With r2SCAN+rVV10, we obtain for UC5O6N2H2 [C2/c] a net magnetization of 0.00 μB/atom.
With DFT-r2SCAN, we obtain for BeIn2Se4 [I-42m, No. 121] a net magnetization of 0.00 μB/atom.
Calculations on CrMg7O48Ta16 [Fmmm, No. 69] with DFT-PBEsol yield a net magnetization of 0.06 μB/atom.
With DFT-r2SCAN, we obtain for C5MoTi4 [P63/mmc, No. 194] a net magnetization of 0.00 μB/atom.
Calculations on AsGa2LiSe2 [I-4m2, No. 119] with r2SCAN+rVV10 yield a net magnetization of 0.00 μB/atom.
Calculations on Cu16In7O32Rh [C2, No. 5] with r2SCAN+U yield a net magnetization of 0.00 μB/atom.
Calculations on Zr8C5 [R-3m] with DFT-r2SCAN yield a net magnetization of 0.00 μB/atom.
Calculations on AuKO [I4/mmm, No. 139] with r2SCAN+rVV10 yield a net magnetization of 0.00 μB/atom.
Calculations on InSiTe3 [P-31m] with vdW-DF-cx yield a net magnetization of 0.00 μB/atom.
Calculations on Ir2NbTi [P4/mmm, No. 123] with DFT-r2SCAN yield a net magnetization of 0.00 μB/atom.
Calculations on KSbO3 [R-3] with optB86b-vdW yield a net magnetization of 0.00 μB/atom.
With r2SCAN+U, we obtain for AlBa24Mn7O40 [I-4m2, No. 119] (remark: the magnetic order is undecided) a net magnetization of 0.06 μB/atom.
With DFT-r2SCAN, we obtain for SiTa [P4/nmm, No. 129] a net magnetization of 0.00 μB/atom.
With OFR2, we obtain for C15 CaNi2 [Fd-3m, No. 227] a net magnetization of 0.00 μB/atom.
With r2SCAN+D4, we obtain for Bi2OSe2 [C2/m] a net magnetization of 0.00 μB/atom.
With DFT-r2SCAN, we obtain for MgO4Pd3 [Pm-3n, No. 223] a net magnetization of 0.00 μB/atom.
With DFT-r2SCAN, we obtain for Al3MoRu4 [Im-3m, No. 229] a net magnetization of 0.00 μB/atom.
With DFT (LDA), we obtain for Al4LiRu3 [Pmmm, No. 47] a net magnetization of 0.00 μB/atom.
With DFT-r2SCAN, we obtain for MoNb3 [Pm-3n, No. 223] a net magnetization of 0.00 μB/atom.
Calculations on Mn2NbS6 [C2/m, No. 12] with r2SCAN+rVV10 (remark: the magnetic order is undecided) yield a net magnetization of 0.58 μB/atom.
Calculations on hexagonal GeO2 with DFT-HSE06 yield a net magnetization of 0.00 μB/atom.
With DFT-r2SCAN, we obtain for GeRh2 [Pnma, No. 62] a net magnetization of 0.00 μB/atom.
With DFT-r2SCAN, we obtain for ErO6Sm3 [Ia-3, No. 206] (remark: 4f moments left out) a net magnetization of 0.00 μB/atom.
With r2SCAN+D4, we obtain for molybdenite (MoS2) [P63/mmc, No. 194] a net magnetization of 0.00 μB/atom.
With optB86b-vdW, we obtain for SeF6 [R-3] a net magnetization of 0.00 μB/atom.
Calculations on Zr8C4N3 [C2/m] with DFT-r2SCAN yield a net magnetization of 0.00 μB/atom.
Calculations on LaMg5Pd2 [Immm, No. 71] with DFT-r2SCAN yield a net magnetization of 0.00 μB/atom.
With DFT-r2SCAN, we obtain for Ge2Ni2Zn [P-3m1, No. 164] a net magnetization of 0.00 μB/atom.
With DFT-r2SCAN, we obtain for La10Si8O3 [P6/mmm] a net magnetization of 0.00 μB/atom.
Calculations on Ge2Mn2Th [I4/mmm, No. 139] with DFT-r2SCAN yield a net magnetization of 0.00 μB/atom.
With r2SCAN+rVV10, we obtain for LuO2Sc [R-3m, No. 166] a net magnetization of 0.00 μB/atom.
Calculations on Nd2CoGe2 [C2/m] with DFT-PBEsol (remark: 4f moments left out) yield a net magnetization of 0.00 μB/atom.